DFT results

- GaN(10-10) passivated with one NH2 group on every outermost Ga and one H atom on every outermost N, band of the twist of NH2 bonded to Ga and Hf (mixed with the rock of NH2 bonded to Ga; one mode per cell) at the reacting site after the step N-H* + HfCl4 → N-HfCl3* + HCl, 1.0 nm² cell: r²SCAN+rVV10 (remark: the product may have lower forms) share of the named motion in the band 56 %
- a-In-Ga-Zn-O (In:Ga:Zn = 2:1:2) containing an H_i defect, 161-atom sample no. 6: DD-PBE0 + transition-state theory with r²SCAN prefactors (remark: a learned potential made the glass; the activation energy is too high, to judge by measurements) log10 of the defect's diffusivity in cm²/s (charge +1, at 100 °C) -17.6, log10 of the defect's diffusivity in cm²/s (charge +1, at 200 °C) -14.2, log10 of the defect's diffusivity in cm²/s (charge +1, at 300 °C) -12.0, log10 of the defect's diffusivity in cm²/s (charge +1, at 400 °C) -10.5
- isolated Cu atom adsorbed on 1L-WS2 at +1.5% biaxial strain: r²SCAN+rVV10 (remark: this method missed its lab check on barriers) hopping diffusion barrier in the easiest direction 0.263 eV
- Si(111), with one OH on each top Si atom, after replacing 2.6 OH per nm² by F, reaction OH(surface) + HF(g) → F(surface) + H2O(g), 1.15 nm² cell: rev-vdW-DF2//r²SCAN+rVV10 (remark: r2SCAN+rVV10 missed its lab check on metals) mean reaction energy (from zero up to this coverage) -0.30 eV, mean reaction energy (from 0.9 per nm² up to this coverage) -0.30 eV
- SiI3 on Ni-terminated δ-Ni2Si(100) (b < a < c setting) with 13.4 Si nm⁻² preadsorbed, 1.05 nm² cell: rev-vdW-DF2 (remark: this method missed its lab check on clean surfaces; the surface itself rearranges; an adsorbed state may be short-lived) change in adsorption energy from the clean surface (positive if weaker) 1.27 eV
- AbA-BcB-CbC-stacked WS2/MoS2/WS2 heterotrilayer (bottom layer first), sites lettered from the bottom, anions in capitals, strained to a common lattice: optB86b-vdW (remark: not checked against measurements; this method probably binds layers somewhat too strongly) interlayer binding energy (per interface) 25.27 meV/Å²
- cassiterite (tin(IV) oxide), aluminum-for-tin substitution (AlSn), net spin 1 μB at charge 0 and 0 μB at charge -1: HSE06 (remark: such energies were too low in their lab check) vertical emission energy if radiative (electron capture at charge 0) 0.83 eV, vertical photoionization energy (hole release from charge 0) 2.03 eV
- van der Waals heterostructure of monolayer WS2 on polar monolayer Ga2S3 (α-In2Se3 structure), 2×2 on √3×√3 cells, rotated by 30°, the polar layer strained to fit, the polar layer's dipole away from WS2, which lies on its sixfold side: optB86b-vdW (remark: not checked against measurements; this method probably binds layers somewhat too strongly) interlayer binding energy 18.95 meV/Å²
- the reactant complex of the gas-phase protolysis Cu(iPr-amd) + (CH3)2NNH2 → Cu(CH3N(CH3)NH) + HiPr-amd, singlet; HiPr-amd: N,N'-diisopropylacetamidine, iPr-amd: N,N'-diisopropylacetamidinate: ωB97X-D3(BJ) Cu-N distance (bond that the reaction breaks) 1.88 Å, Cu-N Mayer bond order (bond that the reaction breaks) 0.79, H-N distance (bond that the reaction breaks) 1.02 Å, H-N Mayer bond order (bond that the reaction breaks) 0.97, Cu-N distance (bond that the reaction forms) 1.97 Å, Cu-N Mayer bond order (bond that the reaction forms) 0.49
- interface-adjacent O vacancy for o-Hf0.5Zr0.5O2(100) on a-SiO2, 1.8 Å into the amorphous SiO2 from interface 1, total charge 0, reaction: Si-Si + HF → Si-F + H-Si: HISS (remark: one path at one site in one model; an end point may not be fully relaxed; may include a change elsewhere in the stack; not checked against measurements) energy of the initial state relative to the neutral site alone and HF in the gas -0.31 eV, energy of the transition state relative to the neutral site alone and HF in the gas 1.51 eV
- Ge vacancy near the interface of HfO2/SiO2 on Si0.75Ge0.25(001) pseudomorphically strained to Si, 7.3 Å into the Si0.75Ge0.25 from interface 4, the lower (001) face of Si0.75Ge0.25 against SiO2, at a site bonded to 1 Ge + 3 Si: HSE06 (remark: one site in one model; the defect moves or rebonds away from this site; not converged with the cell's size; this method missed its lab check) effective correlation energy U (charge -1) 0.31 eV
- transition state of the gas-phase reaction Hf(CH3)2Cp2 + HOSiH2OSiH2OH → Hf(OSiH2OSiH2OH)(CH3)2Cp + CpH, singlet path, step 2 of 2; path: direct proton transfer from the second OH; second reactant: a molecular model of a pair of neighbouring silanols; surface modeled: silica: ωB97X-D3(BJ) Hf-O distance (bond that the reaction forms) 2.27 Å, Hf-O Mayer bond order (bond that the reaction forms) 0.44, H-C distance (bond that the reaction forms) 1.11 Å, H-C Mayer bond order (bond that the reaction forms) 0.91, H-O distance (bond that the reaction forms) 1.22 Å, H-O Mayer bond order (bond that the reaction forms) 0.44
- substrate-free (11-20) slab of 8 cation planes cut from hexagonal La2O3 (space group P-3m1), indexed on a 3.9 × 3.9 × 6.1 Å cell, with 4 H2O taken up on each face per 41 Å² cell: r²SCAN+rVV10 (remark: not checked against measurements; some molecules are loosely bound and turn easily; sensitive to the arrangement of H) mean bond length of O bound to 3 cations (at the face with the higher vacuum level) 2.28 Å, mean Bader charge of O bound to 3 cations (at the face with the higher vacuum level) -1.32 e, mean bond length of OH bound to 1 cation (at the face with the higher vacuum level) 2.43 Å, mean Bader charge of OH bound to 1 cation (at the face with the higher vacuum level) -0.73 e, mean bond length of OH bound to 2 cations (at the face with the higher vacuum level) 2.51 Å, mean Bader charge of OH bound to 2 cations (at the face with the higher vacuum level) -0.74 e
- *Co(CO)3(NO) decomposition to *Co(CO)2(NO) + *CO over the Si-terminated (111) facet of CoSi2 already covered by 8.1 H adatoms per nm², 1.12 nm² cell: rev-vdW-DF2 (remark: this method missed its lab check on clean surfaces' barriers; counts from the reactant's rearranged layer; the top may be too high, as its layer is in a higher form than the reactant's; any barrier to entering the layer is left out) energy of the transition state relative to the gas-phase reactant 0.20 eV
- ordered Hf0.5Zr0.5O2 (Pc), defect pair of a strontium-for-hafnium substitution and a fluorine-for-oxygen substitution (SrHf–FO), polar orthorhombic phase, Hf and Zr in alternate (001) planes, charge -1, on the O site with 2 Hf at 2.04 to 2.13 Å and 1 Zr at 2.17 Å, atom: Sr with 1 F at 2.26 Å and 7 O at 2.31 to 3.08 Å, part of the defect: HSE06 ΔSCF on r²SCAN geometries (remark: such values missed their lab check, which had only other elements) core-level Sr 3d binding-energy shift (relative to Sr on Hf's site at charge -2) 0.45 eV
- 7.6×10²⁰ cm⁻³ Zn-doped SiC (polytype 3C, F-43m, C-site dopant fraction 1.56%), periodic array of neutral dopants, at the undoped r2SCAN lattice, no spin-orbit coupling: LAK on r²SCAN geometries (remark: not checked against measurements) calculated mean energy of the second-lowest minority-spin Zn p level in the gap (above the valence band edge) 2.21 eV, calculated bottom of the second-lowest minority-spin Zn p level in the gap (above the valence band edge) 2.12 eV, calculated top of the second-lowest minority-spin Zn p level in the gap (above the valence band edge) 2.35 eV, filling of the second-lowest minority-spin Zn p level in the gap 1.0 %, share on Zn of the second-lowest minority-spin Zn p level in the gap 28 %
- splitting of SiH(CH3)3* into co-products SiH(CH3)2* and CH3* on the (111) face of platinum: RPBE//rev-vdW-DF2 (remark: it probably has a faster way to split; the reactant is unbound in this method, so this means little) activation barrier from the adsorbed reactant 1.29 eV
- a-Zn2SiO4, reaction Zn-O + HF → Zn-F + H-O of one molecule with one Zn-O bond, at one 1.95 Å bond picked as typical, with the attacked Zn bonded to 4 O, and the leaving O to 1 Si and 2 Zn at angles of 109° and 135° to the bond: transition-state theory on r²SCAN+rVV10 (remark: not checked against measurements; a learned potential made the glass; other bonds change too; may be several orders of magnitude too high; the search is unsure in glasses with a metal; rough, as the saddle's unstable mode wasn't resolved; the attacked bond doesn't fully break; a higher saddle may lie on the way; no tunnelling or back reaction) log10 of the rate per bond in s⁻¹ (in equilibrium with the gas at 1 bar, 25 °C) -5.5
- orthorhombic diantimony trisulfide, copper interstitial defect (Cu_i): HSE06 (remark: a lower state may be missing; less sure for a partly filled d or f shell; a charge may not be stable; this method missed its lab check) transition level above valence band (+3/+1) 0.04 eV, transition level below conduction band (+3/+1) 1.80 eV, transition level above valence band (-1/-3) 1.61 eV, transition level below conduction band (-1/-3) 0.23 eV
- monolayer ZrSSe on monolayer HfSe2, S-Zr-Se from the bottom, in AbC CbA stacking, sites lettered from the bottom, anions in capitals, strained to a common lattice: optB86b-vdW (remark: not checked against measurements; sensitive to the choice of valence shells) energy relative to AbC AcB stacking 61.37 meV per unit cell, interlayer spacing between the facing atomic planes 3.532 Å
- bixbyite yttrium sesquioxide, defect pair of a missing oxygen atom and a hafnium-for-yttrium substitution (VO–HfY), charge 0, spin 1/2, on the Y site with 6 O at a mean 2.28 Å, about C1 symmetry: DD-PBE0 on HSE06 geometries net spin on all the Hf atoms 0.06 electrons, net spin on all the O atoms 0.34 electrons, net spin on all the Y atoms 0.59 electrons
- one Cd atom on free-standing graphene with a six-atom hole (one ring) whose 6 rim atoms each carry one F: RPBE on r²SCAN+rVV10 geometries (remark: not checked against measurements) barrier to pass through the sheet from where it lands 3.60 eV
- amorphous gallium-zinc oxide (1:1 Ga:Zn), Zn atom (bonded to 5 O; to 4 O without the defect; 2.50 Å from the defect) at interstitial H (charge +1; as a hydroxyl; nearest metals Zn at 2.5 Å, Ga at 2.5 Å, Zn at 2.5 Å, Zn at 2.6 Å and Ga at 2.8 Å): r2SCAN (remark: not checked against measurements; a learned potential made the glass; includes a lasting rearrangement of the glass; without the cell's charged background, about 0.2 eV higher per unit of positive charge; with the core hole its sign may differ) initial-state Zn 1s binding-energy shift (relative to its element's mean in the defect-free film) 0.32 eV, initial-state Zn 1s binding-energy shift (relative to the same atom without the defect) 0.28 eV
- diffusion of the substitutional Zr–Ru-vacancy pair along the Σ3 (112)[1-10] STGB of CsCl-type RuAl: RPBE (remark: not checked against measurements; a path might leave an antisite behind) migration barrier (along [1-10]) 2.51 eV, migration barrier (along [11-1]) 3.58 eV, migration barrier in the easiest direction minus the bulk's 0.19 eV, migration barrier in the easiest direction minus the bulk's, plus the segregation energy -0.92 eV